Simulation summary

Ga2AlN3 (I-4m2), +1% biaxial strain in the (001) plane; PET-MAD-S 1.6 (machine-learned potential); energy relative to the unstrained cell 1.869 meV/atom; mean in-plane stress, positive in tension 2.678 GPa
B1 ScSe, +0.75% uniaxial strain along [110]; SevenNet-l3i5 (machine-learned potential); energy relative to the unstrained cell 0.192 meV/atom; uniaxial stress, positive in tension 0.406 GPa
CuAu-ordered GaAlAs2 (P-4m2), -1.2% biaxial strain in the (110) plane; rev-vdW-DF2; energy relative to the unstrained cell 2.356 meV/atom; mean in-plane stress, positive in tension -1.329 GPa
zinc-blende CdS (F-43m), -1% biaxial strain in the (111) plane; MACE-MPA-0 (machine-learned potential); energy relative to the unstrained cell 1.458 meV/atom; mean in-plane stress, positive in tension -0.892 GPa
ZnTe (No. 216), -0.5% biaxial strain in the (111) plane; bond-order (force field); energy relative to the unstrained cell 0.428 meV/atom; mean in-plane stress, positive in tension -0.506 GPa
AuCd-type PtMo, +1.5% biaxial strain in the (010) plane; MACE-MPA-0 (machine-learned potential); energy relative to the unstrained cell 11.41 meV/atom; mean in-plane stress, positive in tension 7.738 GPa
zincblende GaAs (No. 216), +4.5% biaxial strain in the (001) plane; Tersoff (force field); energy relative to the unstrained cell 34.14 meV/atom; mean in-plane stress, positive in tension 5.024 GPa
beta-Sn (No. 141), +2.4% biaxial strain in the (001) plane, other dimensions held; PET-OMAD-S (machine-learned potential); energy relative to the unstrained cell 11.28 meV/atom; mean in-plane stress, positive in tension 2.714 GPa
C11b Ni2Ta, -1% uniaxial strain along [110]; EAM (force field) (remark: doubtful: it relaxed to a cell whose proportions differ from the given one's by over 8%); energy relative to the unstrained cell 0.571 meV/atom; uniaxial stress, positive in tension -1.381 GPa
ZnMgO2 (No. 166), +1.5% biaxial strain in the (11-20) plane; DFT (PBEsol); energy relative to the unstrained cell 4.240 meV/atom; mean in-plane stress, positive in tension 4.943 GPa
AlGaO3 (No. 160), +1% biaxial strain in the (0001) plane; PET-OMat-S+D3(BJ) (machine-learned potential); energy relative to the unstrained cell 1.832 meV/atom; mean in-plane stress, positive in tension 2.607 GPa
zincblende SiGe, -1% biaxial strain in the (001) plane; GFN1-xTB (tight binding); energy relative to the unstrained cell 1.708 meV/atom; mean in-plane stress, positive in tension -1.194 GPa
B2NAs (No. 115), -1% biaxial strain in the (001) plane; r2SCAN meta-GGA; energy relative to the unstrained cell 2.902 meV/atom; mean in-plane stress, positive in tension -4.712 GPa
Al2InNAs2 (No. 119), +2% biaxial strain in the (001) plane, other dimensions held; DFT (PBEsol); energy relative to the unstrained cell 9.772 meV/atom; mean in-plane stress, positive in tension 4.018 GPa
rock-salt SrTe (Fm-3m), +3.6% biaxial strain in the (111) plane, other dimensions held; PET-OMat-S (machine-learned potential); energy relative to the unstrained cell 21.44 meV/atom; mean in-plane stress, positive in tension 2.326 GPa
2H-SiC (No. 186), +1.5% biaxial strain in the (10-10) plane; DFT (PBE); energy relative to the unstrained cell 7.475 meV/atom; mean in-plane stress, positive in tension 7.686 GPa
sphalerite (ZnS), +1% uniaxial strain along [111], other dimensions held; PBE+D3(BJ); energy relative to the unstrained cell 0.775 meV/atom; uniaxial stress, positive in tension 1.381 GPa
antifluorite Mg2Si, -0.5% biaxial strain in the (110) plane; DFT (PBEsol); energy relative to the unstrained cell 0.454 meV/atom; mean in-plane stress, positive in tension -0.683 GPa
ZnO (F-43m), -1% biaxial strain in the (001) plane; PET-OMAD-S+D3(BJ) (machine-learned potential); energy relative to the unstrained cell 0.652 meV/atom; mean in-plane stress, positive in tension -0.938 GPa
galena (PbS), +3% biaxial strain in the (111) plane; r2SCAN meta-GGA; energy relative to the unstrained cell 11.78 meV/atom; mean in-plane stress, positive in tension 2.338 GPa
AlSb (F-43m), +1.5% uniaxial strain along [110]; revPBE+D3; energy relative to the unstrained cell 1.698 meV/atom; uniaxial stress, positive in tension 1.190 GPa
GaBAs2 (P-4m2), -3.6% uniaxial strain along [110], other dimensions held; SCAN; energy relative to the unstrained cell 11.97 meV/atom; uniaxial stress, positive in tension -6.180 GPa
AlGaP2 (No. 156), -2% biaxial strain in the (0001) plane; PBEsol+D3; energy relative to the unstrained cell 10.12 meV/atom; mean in-plane stress, positive in tension -4.107 GPa
fcc Ir (Fm-3m), -3% biaxial strain in the (001) plane; MEAM (force field); energy relative to the unstrained cell 56.48 meV/atom; mean in-plane stress, positive in tension -22.60 GPa